First-principles data

InGaZnO4 in a low-density amorphous state at 4.75 g/cm³, In atom (neighbours O at 2.01, 2.02, 2.16 and 2.63 Å; nearest metal Ga at 2.81 Å; 2.08 Å from the defect) at an O vacancy (charge +1; the missing O was bonded to 2 In and 1 Ga; nearest metals Ga at 1.8 Å, In at 2.1 Å, Zn at 3.3 Å, In at 3.5 Å and In at 3.7 Å) by DFT-r2SCAN (remark: not checked against measurements; a learned potential made the glass; this method's Ga and In couplings were 30 to 70% too small in two measured radicals; the isotropic part lacks core polarization; this form is never the stable one in HSE06) => isotropic ¹¹⁵In hyperfine coupling 1276 MHz, principal ¹¹⁵In hyperfine value (smallest in size) 1207 MHz, principal ¹¹⁵In hyperfine value (middle in size) 1212 MHz, principal ¹¹⁵In hyperfine value (largest in size) 1409 MHz
amorphous multicomponent oxide with In, Ga and Zn cations in a mole ratio of 1:1:2, In atom (neighbours O at 2.08, 2.09, 2.15 and 2.17 Å; nearest metal Zn at 3.35 Å; 2.25 Å from the defect) at an O vacancy (charge +1; the missing O was bonded to 2 In and 2 Zn; nearest metals Zn at 1.7 Å, In at 2.3 Å, In at 2.8 Å, Zn at 3.1 Å and Ga at 3.1 Å) by DFT-r2SCAN (remark: not checked against measurements; a learned potential made the glass; it may ionize in a larger cell; this method's Ga and In couplings were 30 to 70% too small in two measured radicals; the isotropic part lacks core polarization; this form is never the stable one in HSE06) => isotropic ¹¹⁵In hyperfine coupling 151 MHz, principal ¹¹⁵In hyperfine value (smallest in size) 149 MHz, principal ¹¹⁵In hyperfine value (middle in size) 150 MHz, principal ¹¹⁵In hyperfine value (largest in size) 155 MHz
amorphous oxide of In and Zn in the atomic ratio 1:1, In atom (neighbours O at 2.13, 2.17, 2.18, 2.20, 2.21 and 2.58 Å; nearest metal Zn at 2.97 Å; 4.7 Å from the defect) at an O vacancy (charge +1; the missing O was bonded to 1 In and 2 Zn; nearest metals Zn at 1.7 Å, Zn at 1.9 Å, In at 2.1 Å, Zn at 3.4 Å and Zn at 3.5 Å) by HSE06 on r2SCAN geometries (remark: not checked against measurements; a learned potential made the glass; this method's Ga and In couplings were 30 to 70% too small in two measured radicals; the isotropic part lacks core polarization; this form is never the stable one in HSE06) => isotropic ¹¹⁵In hyperfine coupling 46.8 MHz, principal ¹¹⁵In hyperfine value (smallest in size) 45.9 MHz, principal ¹¹⁵In hyperfine value (middle in size) 46.1 MHz, principal ¹¹⁵In hyperfine value (largest in size) 48.3 MHz